## Ba8In8O19 (Cm)
r²SCAN results
share of In s in the conduction edge: 29.6 %